HfRuGe (space group No. 187)
functional: PBEsol+DMFT
maximum PM-phase persistent d-shell moment: 0.043 Bohr magnetons
maximum short-time (τ = 0) d-shell moment: 1.473 Bohr magnetons
mass enhancement m*/m: 1.059

Ba2CPNBr2 (space group Cm)
functional: evGW0@r²SCAN
absorption edge at α = 10 μm⁻¹: 4.982 eV
reflectance at 589 nm: 9.507 %
refractive index n (λ = 589 nm): 1.892
optical extinction coefficient at a wavelength of 589 nm: 0.000
refractive index n (λ = 193 nm): 1.621
optical extinction coefficient at a wavelength of 193 nm: 0.749

SnSeS (space group No. 24), 1/1 superlattice
functional: PBEsol+D3(BJ)
conduction-band effective mass: 0.30 m₀

TiNi₂Pt₂ (space group No. 10), 1/1 superlattice
functional: r²SCAN
magnetization M: 0.30 Bohr magnetons per atom

Li₃AgH₄S₄ (space group No. 3)
functional: r²SCAN
V/N: 16.2 Å³ per atom

MoWAg₂CuAl₃ (space group No. 99), 1/1 superlattice
functional: r²SCAN+rVV10
calculated VBM–CBM gap: 0.00 eV

Pt₂Pd₂Fe₃Co₃ (space group No. 31), 2/2 superlattice
functional: PBEsol
E_form: -0.02 eV atom⁻¹

K₂ZrTiO₆ (space group No. 8), 1/1 superlattice
functional: HSE06
mean separation ⟨d⟩ between zirconium and its 6 closest neighbors: 2.102 Å
mean separation ⟨d⟩ between titanium and its 6 closest neighbors: 2.010 Å

WC2 (space group R-3m)
functional: HSE06
calculated VBM–CBM gap: 0.00 eV

Mg4RhNiAuAg (space group P3m1), 3 + 3 superlattice
functional: PBEsol
V/N: 15.7 Å³ per atom

V₂SnSb (space group No. 51), 2/2 superlattice
functional: r²SCAN
E_form: -0.14 eV atom⁻¹

Co2PtPdCuSi (space group Pmm2), 1 + 1 superlattice
functional: PBEsol
magnetization M: 0.45 Bohr magnetons per atom

ordered YSn₀.₅Ge₀.₅ (space group No. 12), 2/2 superlattice
functional: PBEsol
elastic Debye temperature θ_D: 313.2 K

MoWIr2Co4 (space group Amm2), 1 + 1 superlattice
functional: PBEsol
E_form: -0.18 eV atom⁻¹

MgZnC (space group No. 166), 4/4 superlattice
functional: SevenNet-l3i5 (machine-learned potential)
V/N: 12.1 Å³ per atom

CsRbCu₂SSe (space group No. 38), 1/1 superlattice
functional: PET-MAD-S 1.6 (machine-learned potential)
shear modulus (VRH average): 7.68 GPa
E_Hill: 19.96 GPa
ω_max(Γ) of the simulation cell: 404.0 cm⁻¹
ν (Hill average): 0.300
longitudinal wave speed c_L in a polycrystal: 2.676 km/s
polycrystalline transverse sound velocity: 1.431 km/s

La₂TeSO₂ (space group No. 39), 2/2 superlattice
functional: HSE06
calculated VBM–CBM gap: 0.76 eV

ordered Sn₀.₁₂₅Ge₀.₁₂₅Si₀.₇₅ (space group No. 82), 1/1 superlattice
functional: r²SCAN
conduction-band effective mass: 0.27 m₀

TaNbCr₂C₂ (space group No. 156)
functional: PBEsol
V/N: 11.6 Å³ per atom

Ta₅Ru (space group No. 12)
functional: SCAN
calculated VBM–CBM gap: 0.00 eV

MnCoSi (space group No. 194)
functional: r²SCAN
remark: doubtful
E_form: -0.39 eV atom⁻¹

Hf₂ZrTaW₄Si₄ (space group No. 38), 1/1 superlattice
functional: PET-OMat-S (machine-learned potential)
shear modulus (VRH average): 101.9 GPa
E_Hill: 261.8 GPa
ν (Hill average): 0.284
longitudinal wave speed c_L in a polycrystal: 5.156 km/s
polycrystalline transverse sound velocity: 2.831 km/s
elastic Debye temperature θ_D: 372.3 K

Sr₂Y₂CuAgSeSTe₄ (space group No. 8), 2/2 superlattice
functional: PBEsol
E_form: -1.35 eV atom⁻¹

Sc2Ir4SnGe (space group P4/nmm), 2 + 2 superlattice
functional: HSE06
calculated VBM–CBM gap: 0.00 eV